Relaxed structures from a DFT study of Be on Si's site at the C core of the basal 30° Shockley partial in SiC (P63mc)

They can include metastable forms and reference structures, such as a clean host or a free molecule. Learned potentials proposed many of the starting structures, and made any amorphous part.

The defect in the dipole's cell (BeC448Si447, charge -1, net moment 1 μB), relaxed in r2SCAN:
896
Lattice="19.1785 -20.1684 -0.681 18.2296 20.1684 0.7312 0 0 12.3107" pbc="T T T"
Si 17.14 0.315 0.036
Si 20.815 -2.198 0.135
C 15.395 -0.334 0.094
Si 11.867 0.244 0.066
C 17.27 -17.957 0.189
Si 20.837 -17.333 0.191
C 20.888 -15.442 0.245
C 20.897 -5.353 0.243
Si 19.104 -4.728 0.231
C 19.051 -2.834 0.162
C 24.432 -2.8 0.186
Si 15.49 -2.215 0.198
Si 26.208 -2.138 0.197
C 15.553 -15.435 0.284
Si 19.115 -14.809 0.257
C 19.141 -12.914 0.289
C 24.503 -12.927 0.31
Si 15.585 -12.288 0.324
Si 20.927 -12.29 0.289
C 15.593 -10.405 0.325
C 20.932 -10.398 0.301
Si 17.37 -9.772 0.302
Si 22.715 -9.763 0.321
C 17.362 -7.88 0.285
C 22.706 -7.861 0.316
Si 15.583 -7.26 0.3
Si 20.919 -7.244 0.283
C 15.563 -5.377 0.274
Si 13.782 -4.755 0.314
Si 24.473 -4.696 0.278
C 13.742 -2.866 0.28
Si 10.249 -2.327 0.338
C 13.806 -12.904 0.364
C 10.257 -10.392 0.427
C 26.288 -10.404 0.381
Si 12.037 -9.775 0.376
Si 28.073 -9.77 0.447
C 12.034 -7.894 0.358
Si 10.253 -7.286 0.418
Si 26.286 -7.213 0.39
C 10.249 -5.416 0.423
C 26.281 -5.299 0.357
C 28.067 -7.855 0.475
Si 8.479 -4.787 0.496
Si 29.896 -4.7 0.542
C 8.484 -2.912 0.536
C 31.673 -5.351 0.594
C 29.94 -2.802 0.602
Si 5 -2.221 0.648
Si 8.673 0.246 0.587
C 3.22 -2.845 0.663
Si 31.754 -2.192 0.688
C 5.073 -0.328 0.745
C 31.88 -0.297 0.835
Si 3.327 0.312 0.773
Si 35.422 0.32 0.835
Si 30.142 0.344 0.909
C 3.425 2.203 0.868
Si 7.059 2.788 0.925
C 8.86 2.113 0.971
C 30.202 2.242 1.024
Si 33.74 2.845 0.959
C 7.094 4.685 0.987
Si 5.308 5.337 0.958
Si 7.116 7.857 1.035
Si 28.48 2.971 1.142
Si 10.705 5.287 1.107
Si 32.018 5.374 1.069
C 10.691 7.208 1.116
C 12.503 4.682 1.247
C 28.491 4.826 1.163
Si 26.709 5.42 1.241
C 26.709 7.297 1.232
Si 12.476 7.846 1.196
Si 28.488 7.904 1.173
C 12.464 9.753 1.213
Si 24.926 10.398 1.228
C 24.929 12.279 1.223
Si 12.472 12.921 1.245
C 24.998 2.252 1.316
Si 12.546 2.79 1.339
C 23.182 4.752 1.323
Si 16.071 5.345 1.321
Si 21.402 5.371 1.344
C 16.053 7.245 1.282
C 21.384 7.264 1.31
Si 17.825 7.873 1.303
Si 23.152 7.896 1.285
C 17.818 9.765 1.291
C 23.15 9.775 1.266
Si 14.248 10.386 1.258
Si 19.595 10.397 1.291
C 14.253 12.29 1.28
C 19.604 12.292 1.298
Si 17.827 12.913 1.306
Si 23.159 12.908 1.269
C 17.853 14.804 1.337
C 23.174 14.791 1.3
Si 16.081 15.437 1.336
Si 21.411 15.431 1.335
Si 25.072 0.352 1.437
C 14.351 2.185 1.43
C 19.709 2.216 1.432
Si 17.917 2.836 1.429
Si 23.222 2.864 1.373
C 17.866 4.726 1.36
C 16.133 17.334 1.398
Si 17.923 17.963 1.414
C 23.342 -0.297 1.528
Si 19.805 0.321 1.538
C 18.003 19.859 1.492
C 18.06 -0.322 1.58
Si 14.454 0.297 1.604
C 19.931 -17.959 1.716
Si 18.168 -17.329 1.736
C 16.394 -2.848 1.737
C 21.73 -2.823 1.697
Si 18.148 -2.208 1.689
Si 23.5 -2.181 1.69
C 12.669 -0.366 1.707
C 18.216 -15.44 1.791
Si 16.447 -14.806 1.822
Si 21.795 -14.816 1.793
C 21.819 -12.916 1.826
Si 18.253 -12.29 1.833
Si 23.609 -12.295 1.847
C 18.26 -10.402 1.839
Si 20.039 -9.768 1.837
C 14.695 -7.882 1.848
C 20.031 -7.872 1.824
Si 18.248 -7.252 1.817
C 18.226 -5.365 1.782
C 23.582 -5.335 1.819
Si 16.441 -4.738 1.795
Si 21.781 -4.717 1.776
C 27.207 -2.721 1.816
Si 12.831 -2.239 1.814
C 16.471 -12.913 1.854
Si 12.924 -12.275 1.914
C 12.928 -10.399 1.907
C 23.61 -10.397 1.866
Si 14.703 -9.771 1.867
Si 25.395 -9.762 1.91
C 25.388 -7.848 1.918
Si 12.914 -7.266 1.885
Si 23.598 -7.231 1.86
C 12.895 -5.382 1.87
Si 11.114 -4.759 1.946
Si 27.191 -4.655 1.902
Si 9.364 -9.775 1.975
C 9.363 -7.9 1.963
Si 7.59 -7.277 2.023
Si 28.966 -7.226 2.031
C 7.598 -5.403 2.046
C 28.976 -5.318 2.049
C 11.067 -2.837 1.953
Si 5.839 -4.75 2.104
Si 7.667 -2.259 2.116
Si 29.052 -2.16 2.143
Si 32.582 -4.724 2.157
C 5.876 -2.857 2.162
C 32.633 -2.825 2.226
Si 2.349 -2.209 2.213
C 7.827 -0.368 2.192
Si 34.432 -2.202 2.264
C 2.419 -0.314 2.289
Si 0.668 0.318 2.313
Si 6.029 0.287 2.272
Si 27.635 0.549 2.347
C 34.521 -0.306 2.363
Si 32.763 0.329 2.4
C 6.129 2.174 2.434
Si 4.348 2.82 2.422
C 29.274 -0.293 2.454
C 32.845 2.219 2.494
C 4.396 4.713 2.482
Si 9.79 2.724 2.605
Si 31.093 2.861 2.565
C 9.795 4.643 2.615
C 31.125 4.75 2.614
Si 8.007 5.306 2.551
C 8.009 7.22 2.579
Si 9.797 7.845 2.645
C 27.62 2.368 2.705
Si 29.37 5.418 2.694
C 29.377 7.295 2.703
C 9.787 9.754 2.675
Si 11.571 10.389 2.741
Si 25.851 2.917 2.825
C 25.828 4.79 2.798
Si 13.395 5.326 2.788
Si 24.053 5.396 2.846
C 13.376 7.23 2.755
C 24.043 7.281 2.821
Si 15.154 7.862 2.807
Si 20.492 7.883 2.846
Si 25.817 7.903 2.777
C 15.144 9.758 2.804
C 20.486 9.77 2.829
C 25.816 9.776 2.759
Si 16.924 10.392 2.827
Si 22.261 10.401 2.809
C 11.569 12.3 2.769
C 16.932 12.291 2.841
C 22.268 12.29 2.811
Si 15.152 12.913 2.828
Si 20.495 12.914 2.838
C 11.611 2.132 2.895
C 22.357 2.23 2.932
C 15.192 4.713 2.867
C 20.527 4.736 2.895
Si 18.742 5.359 2.89
C 18.721 7.255 2.85
C 15.179 14.807 2.86
C 20.517 14.801 2.868
Si 18.75 15.435 2.886
C 18.795 17.329 2.943
C 26.055 -0.247 2.99
Si 22.445 0.335 3.048
C 17.041 2.205 2.981
Si 15.24 2.822 2.953
Si 20.576 2.847 2.956
C 15.405 -0.336 3.14
C 20.7 -0.312 3.096
Si 17.149 0.311 3.093
C 19.05 -2.834 3.243
Si 20.813 -2.198 3.216
C 17.27 -17.957 3.266
Si 20.838 -17.333 3.266
C 20.888 -15.442 3.322
Si 19.115 -14.81 3.334
C 15.564 -5.378 3.349
C 20.896 -5.354 3.322
Si 19.104 -4.728 3.31
C 13.744 -2.871 3.34
C 24.448 -2.787 3.262
Si 15.492 -2.221 3.264
Si 26.236 -2.118 3.28
Si 11.796 0.254 3.302
C 15.553 -15.435 3.361
C 13.807 -12.904 3.441
C 19.141 -12.914 3.366
C 24.5 -12.924 3.388
Si 15.586 -12.288 3.4
Si 20.927 -12.29 3.366
C 15.593 -10.405 3.4
C 20.932 -10.399 3.378
Si 17.37 -9.772 3.379
Si 22.715 -9.764 3.399
C 12.034 -7.894 3.435
C 17.363 -7.88 3.361
C 22.706 -7.863 3.394
Si 15.583 -7.261 3.377
Si 20.918 -7.244 3.362
C 26.283 -5.299 3.433
Si 13.783 -4.758 3.388
Si 24.479 -4.69 3.355
C 10.257 -10.391 3.506
C 26.288 -10.404 3.458
Si 12.037 -9.775 3.452
Si 28.073 -9.77 3.524
Si 10.253 -7.287 3.487
Si 26.286 -7.212 3.466
C 10.248 -5.418 3.494
C 28.067 -7.855 3.551
Si 8.477 -4.79 3.585
Si 29.894 -4.701 3.624
C 8.475 -2.918 3.645
Si 10.231 -2.316 3.6
C 31.673 -5.35 3.673
C 3.221 -2.844 3.735
C 29.936 -2.803 3.692
Si 5.001 -2.221 3.717
Si 31.749 -2.188 3.773
C 5.082 -0.327 3.787
Si 3.331 0.312 3.83
Si 8.597 0.264 3.838
C 31.861 -0.293 3.931
Si 35.424 0.321 3.913
C 3.428 2.202 3.941
Si 30.102 0.351 4.004
Si 7.04 2.802 4.014
Si 33.74 2.845 4.037
Si 5.303 5.342 4.037
C 8.814 2.138 4.073
C 30.205 2.24 4.108
C 7.083 4.695 4.068
Si 32.019 5.374 4.146
Si 7.114 7.858 4.113
C 10.219 -0.508 4.163
Si 28.474 2.927 4.229
C 28.486 4.802 4.245
Si 10.702 5.293 4.189
C 10.691 7.211 4.194
C 12.505 4.689 4.323
Si 26.712 5.414 4.319
C 26.71 7.294 4.31
Si 12.475 7.849 4.278
Si 28.487 7.906 4.251
C 12.465 9.753 4.29
C 23.15 9.776 4.343
Si 14.248 10.387 4.337
Si 24.926 10.399 4.305
C 24.929 12.28 4.3
Si 12.472 12.921 4.323
Si 23.159 12.909 4.345
C 24.999 2.261 4.391
Si 12.541 2.798 4.428
Si 23.223 2.865 4.448
C 17.864 4.725 4.438
C 23.182 4.753 4.4
Si 16.072 5.345 4.407
Si 21.402 5.372 4.421
C 16.052 7.245 4.36
C 21.384 7.265 4.387
Si 17.826 7.873 4.382
Si 23.153 7.896 4.362
C 17.818 9.765 4.369
Si 19.596 10.397 4.369
C 14.253 12.291 4.357
C 19.604 12.292 4.376
Si 17.827 12.913 4.385
C 17.853 14.804 4.415
C 23.175 14.791 4.373
Si 16.082 15.437 4.414
Si 21.411 15.431 4.41
Si 25.112 0.369 4.498
C 14.36 2.192 4.5
C 19.704 2.215 4.51
Si 17.912 2.835 4.511
C 16.133 17.333 4.475
Si 17.923 17.963 4.492
C 23.363 -0.289 4.588
Si 19.795 0.32 4.618
C 18.003 19.859 4.571
C 18.042 -0.32 4.661
Si 14.537 0.299 4.67
C 19.934 -17.96 4.793
Si 18.169 -17.33 4.814
C 16.383 -2.843 4.816
C 21.734 -2.82 4.772
Si 18.141 -2.207 4.768
Si 23.505 -2.174 4.763
C 12.847 -0.366 4.76
C 18.216 -15.44 4.869
Si 16.447 -14.806 4.9
Si 21.791 -14.811 4.872
C 16.471 -12.913 4.932
C 21.817 -12.914 4.903
Si 18.252 -12.29 4.911
Si 23.608 -12.294 4.925
C 18.259 -10.402 4.917
C 23.61 -10.396 4.944
Si 14.708 -9.777 4.945
Si 20.039 -9.768 4.915
C 14.706 -7.895 4.926
C 20.03 -7.872 4.902
Si 18.246 -7.252 4.895
Si 23.598 -7.231 4.936
C 12.928 -5.42 4.948
C 18.222 -5.364 4.86
C 23.583 -5.335 4.893
Si 16.435 -4.736 4.874
Si 21.784 -4.716 4.853
C 27.198 -2.731 4.897
Si 12.875 -2.257 4.888
Si 12.924 -12.275 4.991
C 12.929 -10.398 4.984
Si 25.395 -9.761 4.988
C 9.365 -7.892 5.042
C 25.388 -7.847 4.995
Si 12.93 -7.285 4.963
Si 11.155 -4.836 5.02
Si 27.189 -4.659 4.981
C 11.168 -3.009 5.023
Si 9.366 -9.771 5.054
Si 7.589 -7.278 5.101
Si 28.965 -7.227 5.109
C 7.59 -5.406 5.125
C 28.973 -5.321 5.128
Si 5.83 -4.755 5.183
Si 32.583 -4.725 5.234
C 5.844 -2.87 5.241
Si 7.604 -2.249 5.198
Si 29.022 -2.149 5.222
C 32.637 -2.828 5.301
Si 2.356 -2.209 5.291
Si 34.434 -2.202 5.341
C 7.615 -0.358 5.292
C 2.438 -0.313 5.366
C 34.528 -0.306 5.438
Si 0.676 0.317 5.39
Si 5.931 0.304 5.363
C 29.162 -0.263 5.514
Si 32.775 0.33 5.469
C 6.097 2.189 5.514
Si 4.334 2.832 5.503
C 32.849 2.22 5.571
Si 31.097 2.863 5.639
C 4.388 4.721 5.56
Si 8.006 5.309 5.63
Si 9.8 2.74 5.681
C 9.796 4.654 5.693
C 31.127 4.751 5.691
C 8.008 7.223 5.657
Si 9.796 7.846 5.726
C 27.591 2.372 5.778
Si 29.372 5.42 5.763
C 13.374 7.23 5.834
C 29.378 7.296 5.778
C 9.787 9.756 5.752
C 25.817 9.778 5.836
Si 11.57 10.391 5.82
C 11.569 12.301 5.847
C 10.246 -0.514 5.901
Si 25.837 2.928 5.9
C 15.188 4.713 5.949
C 25.822 4.797 5.878
Si 13.389 5.323 5.881
Si 24.05 5.4 5.923
C 18.722 7.255 5.927
C 24.042 7.284 5.899
Si 15.152 7.862 5.887
Si 20.492 7.883 5.924
Si 25.817 7.904 5.854
C 15.144 9.758 5.882
C 20.487 9.77 5.907
Si 16.924 10.392 5.905
Si 22.262 10.402 5.887
C 16.932 12.29 5.918
C 22.269 12.291 5.888
Si 15.153 12.913 5.906
Si 20.496 12.914 5.916
C 15.18 14.807 5.937
C 20.519 14.802 5.946
C 25.948 -0.285 6.047
C 11.636 2.158 5.952
C 22.36 2.23 6.009
Si 15.227 2.823 6.044
Si 20.576 2.846 6.033
C 20.528 4.735 5.972
Si 18.742 5.359 5.97
Si 18.751 15.436 5.963
C 18.799 17.331 6.021
Si 22.455 0.335 6.116
Si 27.59 0.553 6.141
C 17.033 2.207 6.063
C 20.707 -0.311 6.169
Si 11.87 0.274 6.217
Si 17.142 0.313 6.193
C 17.27 -17.957 6.344
Si 20.836 -17.333 6.346
C 19.052 -2.834 6.318
C 24.432 -2.8 6.341
Si 20.816 -2.198 6.291
C 15.395 -0.328 6.25
C 15.553 -15.435 6.439
C 20.887 -15.442 6.401
Si 19.115 -14.809 6.413
C 19.141 -12.914 6.444
Si 20.927 -12.29 6.444
C 17.362 -7.879 6.44
Si 20.919 -7.244 6.439
C 15.562 -5.376 6.43
C 20.897 -5.353 6.398
Si 19.104 -4.727 6.387
Si 24.473 -4.696 6.433
C 13.741 -2.861 6.438
Si 15.489 -2.214 6.355
Si 26.208 -2.138 6.352
C 13.806 -12.904 6.519
C 24.501 -12.926 6.465
Si 15.585 -12.288 6.48
C 15.593 -10.404 6.48
C 20.932 -10.398 6.456
C 26.288 -10.403 6.536
Si 12.037 -9.774 6.532
Si 17.369 -9.772 6.457
Si 22.715 -9.763 6.477
C 12.033 -7.894 6.513
C 22.706 -7.861 6.471
Si 15.582 -7.259 6.455
Si 26.286 -7.212 6.545
C 26.28 -5.299 6.513
Si 13.781 -4.752 6.471
Si 10.252 -2.314 6.495
C 10.257 -10.392 6.583
Si 28.072 -9.769 6.603
C 28.067 -7.855 6.629
Si 10.253 -7.284 6.574
C 10.25 -5.414 6.579
C 31.673 -5.35 6.75
Si 8.48 -4.783 6.651
Si 29.895 -4.7 6.697
C 8.487 -2.907 6.69
Si 8.667 0.254 6.744
C 3.22 -2.845 6.819
C 29.94 -2.801 6.758
Si 5 -2.221 6.803
Si 31.754 -2.192 6.843
C 5.074 -0.327 6.9
Si 3.327 0.313 6.928
C 31.88 -0.297 6.99
Si 35.422 0.321 6.99
C 3.424 2.203 7.023
Si 30.142 0.344 7.064
C 8.833 2.118 7.129
Si 7.051 2.788 7.083
Si 33.74 2.845 7.115
C 7.088 4.687 7.144
Si 5.306 5.338 7.114
C 30.203 2.242 7.18
Si 32.018 5.374 7.224
Si 7.114 7.859 7.192
Si 28.48 2.971 7.297
C 28.491 4.826 7.318
Si 10.699 5.295 7.275
C 10.69 7.215 7.274
Si 28.488 7.904 7.328
C 12.495 4.689 7.409
Si 26.71 5.42 7.396
C 16.053 7.246 7.437
C 26.709 7.297 7.387
Si 12.475 7.852 7.358
Si 23.153 7.896 7.44
C 12.464 9.757 7.366
C 17.819 9.765 7.447
C 23.15 9.776 7.421
Si 14.248 10.388 7.415
Si 19.596 10.397 7.447
Si 24.926 10.399 7.383
C 14.254 12.292 7.435
C 24.929 12.28 7.379
Si 12.472 12.921 7.401
Si 23.159 12.908 7.425
C 24.998 2.252 7.471
Si 12.505 2.788 7.541
Si 23.222 2.864 7.529
C 17.864 4.726 7.515
C 23.182 4.752 7.478
Si 16.07 5.345 7.489
Si 21.402 5.371 7.499
C 21.384 7.264 7.465
Si 17.825 7.873 7.459
C 19.604 12.292 7.454
Si 17.828 12.914 7.462
C 17.853 14.805 7.492
C 23.174 14.791 7.455
Si 16.081 15.437 7.492
Si 21.411 15.431 7.491
Si 25.072 0.352 7.593
C 14.332 2.193 7.588
C 19.704 2.216 7.586
Si 17.909 2.837 7.59
C 16.133 17.334 7.553
Si 17.923 17.963 7.57
C 18.003 19.859 7.647
C 18.057 -0.321 7.736
C 23.342 -0.297 7.683
Si 19.803 0.322 7.694
Si 18.147 -2.207 7.846
Si 23.5 -2.181 7.845
Si 14.446 0.305 7.767
C 19.931 -17.959 7.872
Si 18.168 -17.329 7.892
C 18.216 -15.44 7.946
Si 21.794 -14.815 7.949
C 18.225 -5.365 7.937
Si 21.781 -4.717 7.931
C 16.393 -2.846 7.893
C 21.73 -2.822 7.852
C 12.664 -0.343 7.865
Si 16.447 -14.806 7.978
C 16.471 -12.913 8.009
C 21.819 -12.916 7.981
Si 18.253 -12.29 7.988
Si 23.608 -12.294 8.002
C 18.26 -10.402 7.994
C 23.61 -10.396 8.022
Si 14.703 -9.771 8.022
Si 20.039 -9.768 7.992
C 14.695 -7.881 8.003
C 20.031 -7.872 7.979
Si 12.913 -7.264 8.04
Si 18.248 -7.252 7.972
Si 23.598 -7.231 8.015
C 12.894 -5.38 8.025
C 23.582 -5.334 7.974
Si 16.44 -4.736 7.951
C 27.207 -2.721 7.971
Si 12.827 -2.22 7.972
Si 12.924 -12.275 8.069
C 12.928 -10.399 8.062
Si 9.364 -9.775 8.13
Si 25.396 -9.761 8.066
C 9.362 -7.9 8.118
C 25.388 -7.848 8.073
Si 11.114 -4.753 8.101
Si 27.191 -4.655 8.058
C 11.067 -2.83 8.109
Si 7.59 -7.276 8.178
Si 28.966 -7.225 8.187
C 7.598 -5.401 8.201
C 28.976 -5.318 8.205
Si 5.84 -4.749 8.259
Si 32.582 -4.723 8.313
C 5.877 -2.856 8.317
Si 7.668 -2.257 8.272
Si 29.052 -2.16 8.298
C 7.828 -0.367 8.348
C 32.633 -2.825 8.381
Si 2.349 -2.209 8.368
Si 34.432 -2.202 8.419
C 2.42 -0.314 8.445
Si 6.029 0.289 8.428
C 34.521 -0.306 8.518
Si 0.668 0.319 8.468
Si 27.635 0.549 8.502
C 29.274 -0.293 8.609
Si 32.763 0.329 8.555
C 6.123 2.175 8.591
C 32.846 2.219 8.649
Si 4.346 2.82 8.579
C 4.394 4.713 8.638
Si 31.093 2.861 8.72
Si 8.008 5.307 8.708
C 8.006 7.223 8.734
Si 9.796 2.721 8.762
C 9.786 4.647 8.77
C 31.126 4.749 8.769
Si 29.37 5.418 8.849
Si 9.795 7.847 8.806
C 9.786 9.758 8.83
C 27.62 2.368 8.86
C 13.379 7.241 8.904
C 29.377 7.295 8.859
Si 25.817 7.903 8.933
C 25.816 9.776 8.914
Si 11.57 10.39 8.898
C 11.57 12.301 8.925
C 11.561 2.133 9.037
Si 25.851 2.917 8.981
C 15.187 4.715 9.024
C 20.527 4.736 9.05
C 25.828 4.79 8.954
Si 13.381 5.327 8.97
Si 18.741 5.358 9.047
Si 24.053 5.396 9.001
C 18.721 7.255 9.005
C 24.043 7.281 8.977
Si 15.151 7.864 8.963
Si 20.491 7.883 9.002
C 15.146 9.762 8.96
C 20.486 9.77 8.984
Si 16.925 10.393 8.983
Si 22.261 10.401 8.965
C 16.933 12.292 8.996
C 22.268 12.29 8.966
Si 15.153 12.913 8.984
Si 20.495 12.914 8.993
C 15.179 14.808 9.015
C 20.517 14.801 9.024
Si 18.75 15.435 9.041
C 26.055 -0.247 9.146
C 17.032 2.207 9.135
C 22.356 2.23 9.087
Si 15.206 2.821 9.138
Si 20.573 2.847 9.11
C 18.795 17.33 9.098
Si 22.444 0.335 9.203
C 15.399 -0.336 9.295
C 20.699 -0.311 9.251
Si 17.14 0.315 9.251
C 17.27 -17.957 9.421
Si 20.838 -17.333 9.422
C 19.05 -2.834 9.398
C 24.448 -2.787 9.417
Si 15.488 -2.215 9.419
Si 20.812 -2.198 9.371
Si 26.236 -2.118 9.436
C 15.553 -15.435 9.516
C 20.888 -15.442 9.478
Si 19.115 -14.81 9.49
C 19.141 -12.914 9.522
C 24.5 -12.923 9.543
Si 20.927 -12.29 9.522
C 20.932 -10.399 9.534
Si 17.37 -9.772 9.534
C 17.362 -7.88 9.516
C 22.706 -7.863 9.549
Si 15.583 -7.259 9.532
Si 20.918 -7.244 9.517
C 15.563 -5.376 9.504
C 20.896 -5.354 9.477
Si 13.782 -4.754 9.542
Si 19.103 -4.727 9.465
Si 24.479 -4.69 9.51
C 13.742 -2.867 9.493
Si 11.79 0.317 9.474
C 13.807 -12.904 9.597
Si 15.586 -12.288 9.556
C 15.593 -10.405 9.555
C 26.288 -10.403 9.614
Si 12.037 -9.774 9.608
Si 22.715 -9.764 9.554
C 12.034 -7.894 9.59
Si 10.253 -7.286 9.641
Si 26.286 -7.212 9.622
C 10.248 -5.418 9.648
C 26.283 -5.299 9.589
C 10.257 -10.391 9.661
Si 28.073 -9.77 9.68
C 28.067 -7.855 9.707
Si 8.478 -4.788 9.74
C 31.673 -5.35 9.828
Si 29.894 -4.701 9.779
C 8.477 -2.916 9.801
C 29.936 -2.803 9.848
Si 10.233 -2.306 9.756
C 3.221 -2.844 9.89
Si 5.002 -2.22 9.872
Si 31.749 -2.188 9.928
C 5.083 -0.327 9.943
Si 3.331 0.312 9.986
Si 8.598 0.265 9.995
C 31.861 -0.293 10.086
Si 35.424 0.321 10.068
C 3.427 2.202 10.098
Si 30.102 0.351 10.159
C 8.806 2.138 10.227
Si 7.04 2.803 10.168
Si 33.74 2.845 10.192
C 7.082 4.696 10.223
Si 5.304 5.342 10.193
C 10.219 -0.503 10.326
C 30.205 2.24 10.264
Si 10.733 5.281 10.337
Si 32.019 5.374 10.301
C 10.686 7.215 10.348
Si 7.114 7.858 10.269
Be 12.596 2.888 10.43
Si 28.474 2.927 10.384
C 28.486 4.802 10.4
Si 12.473 7.843 10.433
Si 28.487 7.906 10.406
C 12.465 9.753 10.445
C 24.998 2.261 10.545
C 12.5 4.704 10.465
Si 26.712 5.414 10.474
C 16.051 7.245 10.514
C 21.384 7.264 10.542
C 26.71 7.294 10.465
Si 17.824 7.873 10.537
Si 23.152 7.896 10.517
C 17.818 9.765 10.524
C 23.15 9.776 10.498
Si 14.248 10.387 10.492
Si 19.595 10.397 10.525
Si 24.926 10.399 10.46
C 14.253 12.291 10.513
C 19.604 12.292 10.532
C 24.929 12.281 10.455
Si 12.472 12.921 10.479
Si 17.828 12.914 10.54
Si 23.159 12.909 10.5
C 23.175 14.792 10.528
Si 23.222 2.865 10.603
C 17.864 4.724 10.593
C 23.182 4.753 10.555
Si 16.068 5.343 10.561
Si 21.402 5.372 10.576
C 17.853 14.804 10.571
Si 16.082 15.437 10.57
Si 21.411 15.431 10.566
C 16.133 17.333 10.63
Si 17.923 17.963 10.648
C 23.363 -0.289 10.743
Si 25.112 0.369 10.653
C 14.358 2.182 10.674
C 19.703 2.215 10.664
Si 17.907 2.833 10.665
C 18.003 19.859 10.727
C 18.04 -0.32 10.815
Si 14.526 0.327 10.828
Si 19.793 0.321 10.772
C 19.934 -17.96 10.949
C 21.734 -2.82 10.927
Si 18.14 -2.206 10.923
Si 23.505 -2.174 10.918
C 12.844 -0.366 10.914
Si 18.169 -17.33 10.969
C 18.216 -15.44 11.024
Si 21.792 -14.812 11.027
Si 18.246 -7.252 11.05
C 18.222 -5.364 11.015
C 23.583 -5.335 11.049
Si 16.435 -4.735 11.029
Si 21.784 -4.716 11.008
C 16.382 -2.843 10.97
Si 12.873 -2.253 11.041
Si 16.447 -14.806 11.056
C 16.471 -12.913 11.087
C 21.818 -12.914 11.059
Si 12.924 -12.275 11.146
Si 18.252 -12.29 11.066
Si 23.608 -12.295 11.081
C 12.929 -10.398 11.14
C 18.259 -10.402 11.072
C 23.61 -10.396 11.1
Si 14.708 -9.777 11.1
Si 20.039 -9.768 11.07
Si 25.396 -9.761 11.144
C 14.706 -7.895 11.081
C 20.029 -7.872 11.057
Si 12.931 -7.286 11.117
Si 23.599 -7.231 11.091
C 12.928 -5.421 11.102
Si 27.189 -4.659 11.136
C 27.198 -2.731 11.052
Si 9.366 -9.771 11.209
C 9.365 -7.892 11.196
C 25.389 -7.847 11.151
Si 11.155 -4.838 11.173
C 11.168 -3.012 11.176
Si 7.588 -7.278 11.256
Si 28.966 -7.227 11.265
C 7.59 -5.407 11.28
C 28.973 -5.322 11.283
Si 5.83 -4.756 11.337
Si 32.583 -4.725 11.39
C 5.844 -2.87 11.396
Si 2.356 -2.209 11.446
Si 7.605 -2.25 11.353
Si 29.022 -2.149 11.377
C 7.614 -0.359 11.449
C 32.637 -2.828 11.457
Si 34.434 -2.202 11.496
C 2.438 -0.314 11.521
Si 0.676 0.317 11.545
Si 5.931 0.304 11.52
C 34.528 -0.307 11.593
Si 32.775 0.33 11.624
C 29.162 -0.263 11.67
C 6.101 2.189 11.672
C 32.849 2.22 11.726
Si 4.336 2.832 11.659
C 4.389 4.721 11.716
Si 9.824 2.739 11.8
Si 31.097 2.863 11.794
C 9.805 4.649 11.843
C 31.127 4.751 11.846
Si 8.015 5.306 11.781
C 8.009 7.22 11.813
C 27.591 2.372 11.933
Si 29.372 5.42 11.919
C 29.378 7.296 11.933
Si 9.798 7.844 11.876
C 9.787 9.756 11.909
C 25.822 4.797 12.033
Si 13.379 5.3 11.993
C 13.376 7.227 11.991
Si 15.148 7.859 12.041
Si 25.817 7.904 12.009
C 15.144 9.758 12.037
C 25.816 9.778 11.991
Si 11.571 10.389 11.974
Si 22.262 10.402 12.042
C 11.57 12.3 12.003
C 22.269 12.291 12.043
C 10.238 -0.534 12.059
Si 25.836 2.928 12.055
C 15.189 4.712 12.101
C 20.528 4.735 12.127
Si 18.742 5.358 12.123
Si 24.05 5.4 12.078
C 18.721 7.255 12.082
C 24.042 7.284 12.054
Si 20.492 7.883 12.079
C 20.487 9.77 12.062
Si 16.924 10.391 12.06
C 16.932 12.29 12.074
Si 15.153 12.913 12.061
Si 20.496 12.914 12.071
C 15.18 14.807 12.093
C 20.519 14.802 12.101
Si 18.751 15.436 12.119
C 25.948 -0.285 12.202
C 11.588 2.091 12.206
C 17.041 2.207 12.223
C 22.36 2.229 12.164
Si 15.222 2.816 12.167
Si 20.576 2.846 12.187
C 18.799 17.331 12.176
C 20.707 -0.312 12.323
Si 22.455 0.335 12.27
Si 27.589 0.553 12.296
